We ran BEEF-vdW on rev-vdW-DF2 geometries on an ordered monolayer of the thiol C4H10S (R-SH → RS* + H*, R = butyl, H* on a surface anion) on bare tetragonal SrTiO3(001), TiO2-ended (remark: not checked against measurements; a small difference, which magnifies errors; at one density or more, protons moved, so the layer isn't quite the equation's product) and found that its reaction energy per added molecule (on going from 3.30 to 4.95 per nm², negative if favourable) is -0.9 eV.

When an ordered monolayer of the aminosilane C10H16F9NSi (O-H* + R-SiMe2(NMe2) → O-SiMe2R* + HNMe2, R = 1H,1H,2H,2H-perfluorohexyl) on hydroxyl-terminated α-Al2O3(0001) (bridging OH, 15.3 nm⁻²) is calculated with r2SCAN+rVV10 on rev-vdW-DF2 geometries (remark: not checked against measurements; a small difference, which magnifies errors), the reaction energy per added molecule (on going from 2.04 to 2.56 per nm², negative if favourable) is -0.7 eV and the reaction energy per added molecule (on going from 2.56 to 3.41 per nm², negative if favourable) is 3.8 eV.

When an ordered monolayer of the thiol C7H8S (R-SH → RS* + H*, R = benzyl, H* on a surface anion) on bare rutile TiO2(110) is calculated with BEEF-vdW on rev-vdW-DF2 geometries (remark: not checked against measurements; sensitive to the slab's thickness; a small difference, which magnifies errors; at one density or more, protons moved, so the layer isn't quite the equation's product), the reaction energy per added molecule (on going from 2.61 to 3.49 per nm², negative if favourable) is -1.3 eV.

When an ordered monolayer of the amine C8H19N (R-NH2 → RNH2*, R = octyl) on unmodified titanium (0001) is calculated with r2SCAN+rVV10 on rev-vdW-DF2 geometries (remark: not checked against measurements; r2SCAN+rVV10's magnetism here may be an artefact; a small difference, which magnifies errors; at one density or more, without spin, though the layer may be magnetic), the reaction energy per added molecule (on going from 3.85 to 4.49 per nm², negative if favourable) is -1.5 eV and the reaction energy per added molecule (on going from 4.49 to 5.39 per nm², negative if favourable) is -0.7 eV.

We ran r2SCAN+rVV10 on rev-vdW-DF2 geometries on an ordered monolayer of the thiol C8H18S (R-SH → RS* + ½ H2, R = octyl) on unmodified copper (110) (remark: not checked against measurements; without the metal adatoms that real thiolates bind; a thicker slab binds a little more weakly; a small difference, which magnifies errors) and found that its reaction energy per added molecule (on going from 3.72 to 4.46 per nm², negative if favourable) is -2.6 eV and its reaction energy per added molecule (on going from 4.46 to 5.58 per nm², negative if favourable) is -2.3 eV.

When an ordered monolayer of the thiol C11H22S (R-SH → RS* + H*, R = undec-10-enyl, H* on a surface anion) on bare w-ZnO(10-10) is calculated with r2SCAN+rVV10 on rev-vdW-DF2 geometries (remark: not checked against measurements; a small difference, which magnifies errors), the reaction energy per added molecule (on going from 2.98 to 3.98 per nm², negative if favourable) is -2.5 eV and the reaction energy per added molecule (on going from 3.98 to 4.47 per nm², negative if favourable) is -1.9 eV.

When an ordered monolayer of the thiol C6H5F9S (R-SH → RS* + H*, R = 1H,1H,2H,2H-perfluorohexyl, H* on a surface anion) on pristine (10-10) face of AlN is calculated with rev-vdW-DF2 (remark: not checked against measurements; a small difference, which magnifies errors), the reaction energy per added molecule (on going from 2.16 to 2.59 per nm², negative if favourable) is -3.1 eV and the reaction energy per added molecule (on going from 2.59 to 3.24 per nm², negative if favourable) is -3.6 eV.

We ran BEEF-vdW on rev-vdW-DF2 geometries on an ordered monolayer of the aminosilane C16H37NSi (O-H* + R-SiMe2(NMe2) → O-SiMe2R* + HNMe2, R = dodecyl) on hydroxylated rutile SnO2(110), with 4.7 terminal OH and 4.7 bridging OH per nm² (remark: not checked against measurements; sensitive to the slab's thickness; a small difference, which magnifies errors) and found that its reaction energy per added molecule (on going from 2.33 to 3.11 per nm², negative if favourable) is 1.0 eV.